MACE-MPA-0 (machine-learned potential) run on Ca1 Pd1 Sn1 [P21/c, No. 14] finished: formation energy from the elements = -0.74 eV per atom